Simulation summary

Calculations on an O(i)-V(Si) pair in diamond cubic silicon in Fd-3m (charge +1, spin 1/2, about C2v symmetry, nucleus: Si with 4 Si at 2.33 to 2.38 Å, 2.33 Å from the atom with the most spin, mean of 2 alike) with PBEsol on HSE06 geometries (remark: another electronic state than HSE06's) yield an atomic spin population (Voronoi partitioning) of 0.005 electrons.